DFT results

| Compound | Symmetry | Case | Method | Remark | Result |
|---|---|---|---|---|---|
| Nb<sub>2</sub>Pt<sub>3</sub>S<sub>2</sub>Se<sub>8</sub> | C2/m | - | rev-vdW-DF2 | - | ΔH<sub>f</sub> -0.55 eV atom⁻¹ |
| Ba5Nb4O15 | P-3m1 | Cd substituting for Nb (3-fold site), 1 in 4 | PBEsol | - | net spin magnetization integrated over the cell 3 μB; highest spin magnetic moment among all atomic sites 0.890 μB |
| TiCo<sub>2</sub>Ni<sub>3</sub>Al<sub>4</sub> | P4mm | lead at the aluminum position (Pb<sub>Al</sub>) (site 3 of 4), substituted fraction x = 1/16 | HSE06 | - | energy of substitution 2.85 eV |
| Sc3InAl2N6 | P2/m | neutral Al vacancy, 24-atom cell, from the pure elements | PET-OMat-S (machine-learned potential) | doubtful: the cell, or its vacuum, may be too small for this result | E<sub>form</sub> 5.40 eV |
| YSc<sub>3</sub>Ni<sub>4</sub> (10-10) | R-3m | 6.4 Å thick film | PBEsol | - | density of states N(E) averaged over approximately E<sub>F</sub> ± 0.2 eV 0.831 states/eV per atom |
| ScPd<sub>4</sub>ZnIn<sub>2</sub> | Immm | - | PBEsol | - | ΔH<sub>f</sub> -0.68 eV atom⁻¹ |
| GaBiV<sub>2</sub>O<sub>8</sub> | P-1 | - | r2SCAN | doubtful | harmonic mean of the directional hole effective masses 1.659 m₀ |
| Ta<sub>4</sub>Mo<sub>5</sub> | I4/mmm | - | PBEsol | - | mean atomic volume 16.2 A^3/atom |
| VTlF<sub>2</sub> (11-20) | R-3m | 8.2 Å thick film | HSE06 | - | calculated E<sub>gap</sub> 0.00 eV |
| La<sub>6</sub>GaSn<sub>2</sub> (10-10) | P-62m | 14.1 Å thick film | AM05 | - | work function φ 1.61 eV |
| Pt2NiIn4 | R-3m | - | LDA | - | calculated E<sub>gap</sub> 0.00 eV |
| Li<sub>2</sub>CuSbS<sub>4</sub> | Pc | - | PBEsol | - | mass per unit volume 3.297 g/cc; average nearest-neighbor distance 2.315 Å; lattice parameter a 6.330 Å; b-axis lattice constant 6.648 Å; unit-cell edge length c 10.06 Å; angle β between the conventional lattice vectors a and c 128.8 ° |
| BiSb<sub>3</sub> | R-3m | - | PBEsol+D3 | - | mean atomic volume 30.5 A^3/atom |
| KAgOsCl<sub>6</sub> | P1 | - | PBEsol | - | lattice parameter a 9.338 Å; b-axis lattice constant 9.348 Å; unit-cell edge length c 9.349 Å |
| Ti<sub>5</sub>Au<sub>2</sub>Al | I4/mmm | neutral vacancy on the gold sublattice (V<sub>Au</sub>), 32-atom host supercell, chemical potentials taken from the elemental phases | PBEsol | - | E<sub>form</sub> 2.19 eV |
| RuSeTe (100) | P2<sub>1</sub>/c | 12.3 Å thick film | HSE06 | - | calculated E<sub>gap</sub> 1.48 eV |
| Ca2Sc2Sb2P | I4/mmm | (100) surface, 4.8 Å film | r2SCAN+SOC | - | work function φ 2.88 eV |
| Pd2Ni | I4/mmm | - | PBEsol | without LO-TO splitting | ω<sub>max</sub>(Γ) 239 cm^-1 |
| BSi<sub>2</sub>P (110) | I-42d | 8.8 Å thick film | r2SCAN | - | average nearest-neighbor distance 2.025 Å; vertical distance between the film's topmost and bottommost nuclei 7.415 Å; separation of the closest pair of atoms 1.893 Å |
| BiInO<sub>3</sub> (11-20) | R3c | 11.7 Å thick film | r2SCAN+D3(BJ) | - | surface energy σ 1.27 J m⁻² |
| ZnGePAs | Cc | tellurium at the phosphorus position (Te<sub>P</sub>), substituted fraction x = 1/8 | r2SCAN+D3(BJ)-ATM+SOC | doubtful: it includes the strain energy of another functional's geometry | energy of substitution 1.28 eV |
| Y2RhAl4Ge2 | I4/mmm | (100) surface, 6.2 Å film | HISS | - | work function φ 4.19 eV |
| Au<sub>6</sub>Cu<sub>5</sub> | Immm | - | r2SCAN | - | mean atomic volume 15.3 A^3/atom |
| Ba<sub>3</sub>MnSn<sub>2</sub>O<sub>9</sub> | P-3m1 | - | HSE06 | - | calculated widest band gap in the vicinity of the Fermi level 1.824 eV; calculated E<sub>gap</sub> (HOMO-LUMO) 1.824 eV; highest spin magnetic moment among all atomic sites 2.959 μB |